Computed values

RPBE ΔSCF on r2SCAN+rVV10 geometries predicts that a surface Ta atom (bonded to 2 H and 10 Ta, and to P of the adsorbate; 0.2 Å above the adsorbate-free surface's top heavy atom) beside reacted PH3 (split into P (on Ta) and 3 × H (on Ta)) on adsorbate-free Ta(110) (at a coverage of 0.81/nm²) (remark: its lab check passed, but had no case like this; other products may be lower) has a Ta 4f7/2 binding energy (referenced to the Fermi level, calibrated to one measured line) of 22.36 eV and a Ta 4f7/2 BE shift from the substrate signal of 0.80 eV.
RPBE//r2SCAN+rVV10 gives the etch step (*O)SiF3 + H(g) → *OH + SiF3(g) (H• breaking the last Si-O back bond, from the O side; once the site has reacted with 1 HF) on amorphous SiO2 with 4.1 F per nm² (at a site with one Si that starts bonded to F at 1.56, F at 1.57, F at 1.57 and O at 1.61 Å, whose 1.61 Å bond breaks, 1.45 nm² cell) (remark: not checked against measurements; one patch of a glass that a learned potential made; one site of one small amorphous model; the surface is metastable, as it has a lower form) a ΔE_ads prior to reaction (< 0 when bound) of 0.05 eV and an E_rxn (non-interacting products minus non-interacting reactants) of 0.02 eV.
DD-r2SCAN gives the Ge_In–Mg_In pair in bixbyite indium sesquioxide (ground-state configuration in each charge state) (remark: not checked against measurements) a lowest eigenvalue of the elastic dipole tensor in charge state 0 (positive for lattice expansion) of -19.4 eV, a P2 (q = 0), elastic dipole tensor eigenvalue with P1 ≤ P2 ≤ P3 (positive for expansion) of -17.5 eV and a largest principal value of the elastic dipole tensor in charge state 0 (positive for lattice expansion) of -14.5 eV.
HSE06-D3(BJ)//r2SCAN+rVV10 predicts that the etch step (*F)2(*O)(*OH)2AlF → the surface without it + AlF3(g) (AlF3 leaving; once the site has reacted with 3 HF) on bare α-Al2O3(1-102) slab (lateral cell size: 1.22 nm²) (remark: not checked against measurements; other bonds change too) has a reaction energy for infinitely separated products of 3.92 eV and a desorption energy of the gas-phase product of 3.57 eV.